r2SCAN+rVV10 run on GaBr3Cl6 (R-3) finished: magnetization M = 0.00 μ_B/atom